First-principles data

amorphous Ga-Zn-O with Ga:Zn = 1:5, O atom (neighbours Zn at 1.93 Å (which has 3 O), Zn at 1.97 Å (4 O), Zn at 2.01 Å (4 O), Zn at 2.02 Å (4 O); 2.79 Å from the defect) at an O vacancy (charge 0; the missing O was bonded to 5 Zn; nearest metals Zn at 1.9 Å, Zn at 2.0 Å, Zn at 2.1 Å, Zn at 2.4 Å and Zn at 2.6 Å) | r2SCAN meta-GGA (remark: such values missed their lab check; a learned potential made the glass) | ¹⁷O quadrupolar coupling constant C_Q -3.35 MHz | EFG asymmetry parameter η 0.74
amorphous multicomponent oxide with In, Ga and Zn cations in a mole ratio of 5:1:6, O atom (bonded to 1 In and 3 Zn; 3.14 Å from the defect) (the lower in coupling of 2 such) at an O vacancy (charge 0; the missing O was bonded to 1 In, 1 Ga and 2 Zn; nearest metals Ga at 1.4 Å, Zn at 1.6 Å, Zn at 1.7 Å, In at 2.7 Å and Zn at 3.3 Å) | r2SCAN meta-GGA (remark: such values missed their lab check; a learned potential made the glass) | ¹⁷O quadrupolar coupling constant C_Q -2.74 MHz | EFG asymmetry parameter η 0.40
amorphous In-Ga oxide (In:Ga = 1:5), O atom (bonded to 1 In and 2 Ga; 2.66 Å from the defect) at an O vacancy with one H 4.1 Å away (charge +1; as H on metal; the missing O was bonded to 3 Ga; the metals nearest to the vacant site are Ga at 2.2 Å, Ga at 2.6 Å, Ga at 2.9 Å, Ga at 3.1 Å and Ga at 3.1 Å) | LAK on r2SCAN geometries (remark: such values missed their lab check; a learned potential made the glass) | ¹⁷O quadrupolar coupling constant C_Q -3.79 MHz
amorphous In-Ga-O with In:Ga = 1:1, O atom (bonded to 1 In and 2 Ga; 3.93 Å from the defect) at interstitial H (charge -1; as a hydroxyl; nearest metals Ga at 2.3 Å, Ga at 2.5 Å, In at 2.6 Å, Ga at 2.6 Å and In at 2.9 Å) | LAK on r2SCAN geometries (remark: such values missed their lab check; a learned potential made the glass; metals trap two of the electrons, and in HSE06 such forms are almost never as stable as charge +1; includes a lasting rearrangement of the glass) | ¹⁷O quadrupolar coupling constant C_Q 5.22 MHz
amorphous In-Ga-Zn oxide (In:Ga:Zn = 1:2:1), O atom (bonded to 1 In and 2 Ga; 3.86 Å from the defect) at an O vacancy with one H 2.4 Å away (charge -1; as H on metal; the missing O was bonded to 3 Ga; the metals nearest to the vacant site are Ga at 1.4 Å, Zn at 2.0 Å, Ga at 2.3 Å, Zn at 3.0 Å and Ga at 3.2 Å) | HSE06 on r2SCAN geometries (remark: such values missed their lab check; a learned potential made the glass; metals trap two of the electrons, and in HSE06 such forms are almost never as stable as charge +1) | ¹⁷O quadrupolar coupling constant C_Q 5.95 MHz
amorphous In-Ga-O with In:Ga = 2:1, O atom (bonded to 3 In and 1 Ga; 3.25 Å from the defect) at interstitial H (charge -1; as a hydroxyl; nearest metals In at 2.6 Å, In at 2.8 Å, In at 2.8 Å, In at 2.8 Å and Ga at 2.8 Å) | LAK on r2SCAN geometries (remark: such values missed their lab check; a learned potential made the glass; metals trap two of the electrons, and in HSE06 such forms are almost never as stable as charge +1; includes a lasting rearrangement of the glass) | ¹⁷O quadrupolar coupling constant C_Q -1.88 MHz
amorphous Ga₂O₃ (a-Ga₂O₃), O atom (bonded to 3 Ga; 2.74 Å from the defect) at an O vacancy holding one H (charge -1; as H on metal; the missing O was bonded to 3 Ga; nearest metals Ga at 2.0 Å, Ga at 2.0 Å, Ga at 2.6 Å, Ga at 2.7 Å and Ga at 3.0 Å) | HSE06 on r2SCAN geometries (remark: such values missed their lab check; a learned potential made the glass; metals trap two of the electrons) | ¹⁷O quadrupolar coupling constant C_Q 5.65 MHz
amorphous In-Zn-O with In:Zn = 1:2, O atom (bonded to 4 In; 3.30 Å from the defect) at an O vacancy (charge 0; the missing O was bonded to 1 In and 3 Zn; nearest metals Zn at 1.6 Å, In at 1.6 Å, Zn at 2.2 Å, Zn at 2.8 Å and In at 3.3 Å) | HSE06 on r2SCAN geometries (remark: such values missed their lab check; a learned potential made the glass; it may ionize in a larger cell) | ¹⁷O quadrupolar coupling constant C_Q -1.61 MHz
amorphous multicomponent oxide with In, Ga and Zn cations in a mole ratio of 1:1:2, O atom (bonded to 1 In, 1 Ga and 2 Zn; 3.74 Å from the defect) at an O vacancy (charge +2; the missing O was bonded to 1 Ga and 3 Zn; nearest metals Zn at 2.1 Å, Zn at 2.3 Å, Ga at 2.9 Å, Zn at 2.9 Å and Zn at 3.4 Å) | r2SCAN meta-GGA (remark: such values missed their lab check; a learned potential made the glass; the sign means little, as η is near 1) | ¹⁷O quadrupolar coupling constant C_Q -3.01 MHz | EFG asymmetry parameter η 0.95
amorphous In-Zn-O with In:Zn = 2:1, O atom (bonded to 3 In; 2.93 Å from the defect) at an O vacancy holding one H (charge +1; as H on metal; the missing O was bonded to 2 In and 2 Zn; nearest metals Zn at 1.8 Å, Zn at 2.0 Å, In at 2.1 Å, In at 3.0 Å and In at 3.7 Å) | r2SCAN meta-GGA (remark: such values missed their lab check; a learned potential made the glass; includes a lasting rearrangement of the glass) | ¹⁷O quadrupolar coupling constant C_Q 4.14 MHz | EFG asymmetry parameter η 0.73
amorphous In-Ga-Zn oxide (In:Ga:Zn = 3:1:1), O atom (of a hydroxyl; neighbours Zn at 2.10 Å (which has 5 O), In at 2.21 Å (4 O), In at 2.30 Å (6 O); H at 0.968 Å; 0.97 Å from the defect) at interstitial H (charge -1; as a hydroxyl; nearest metals Zn at 2.4 Å, Zn at 2.7 Å, In at 2.7 Å, In at 2.9 Å and In at 2.9 Å) | LAK on r2SCAN geometries (remark: such values missed their lab check; a learned potential made the glass; metals trap two of the electrons, and in HSE06 such forms are almost never as stable as charge +1; includes a lasting rearrangement of the glass) | ¹⁷O quadrupolar coupling constant C_Q -6.59 MHz | EFG asymmetry parameter η 0.23
amorphous In-Zn oxide (In:Zn = 1:5), O atom (bonded to 1 In and 3 Zn; 3.26 Å from the defect) at an O vacancy holding two H (charge +2; as one H on metal and a hydroxyl; the missing O was bonded to 4 Zn; nearest metals Zn at 1.9 Å, Zn at 2.0 Å, Zn at 2.2 Å, Zn at 2.4 Å and Zn at 2.7 Å) | r2SCAN meta-GGA (remark: such values missed their lab check; a learned potential made the glass) | ¹⁷O quadrupolar coupling constant C_Q 2.23 MHz | EFG asymmetry parameter η 0.76
amorphous Ga-Zn oxide (Ga:Zn = 5:1), O atom (bonded to 3 Ga; 2.36 Å from the defect) at interstitial H (charge -1; as a hydroxyl; nearest metals Ga at 2.4 Å, Ga at 2.6 Å, Ga at 2.7 Å, Zn at 3.0 Å and Ga at 3.2 Å) | HSE06 on r2SCAN geometries (remark: such values missed their lab check; a learned potential made the glass; metals trap two of the electrons) | ¹⁷O quadrupolar coupling constant C_Q 6.03 MHz
amorphous In-Zn-O with In:Zn = 5:1, O atom (bonded to 3 In and 1 Zn at 1.91 to 2.23 Å), defect-free, melt-quenched sample 6 | LAK on r2SCAN geometries (remark: such values missed their lab check; a learned potential made the glass; the sign means little, as η is near 1) | ¹⁷O quadrupolar coupling constant C_Q 0.71 MHz
amorphous multicomponent oxide with In, Ga and Zn cations in a mole ratio of 1:4:1, O atom (bonded to 3 Ga; 3.02 Å from the defect) at interstitial H (charge -1; as a hydroxyl; nearest metals Ga at 2.3 Å, Zn at 2.6 Å, Ga at 2.6 Å, In at 2.8 Å and Zn at 2.9 Å) | r2SCAN meta-GGA (remark: such values missed their lab check; a learned potential made the glass; metals trap two of the electrons, and in HSE06 such forms are almost never as stable as charge +1; includes a lasting rearrangement of the glass) | ¹⁷O quadrupolar coupling constant C_Q 5.65 MHz | EFG asymmetry parameter η 0.54
amorphous In-Zn-O with In:Zn = 1:3, O atom (bonded to 2 In and 2 Zn at 1.97 to 2.24 Å), defect-free, melt-quenched sample 5 | r2SCAN with semicore states (remark: such values missed their lab check; a learned potential made the glass) | ¹⁷O quadrupolar coupling constant C_Q 2.41 MHz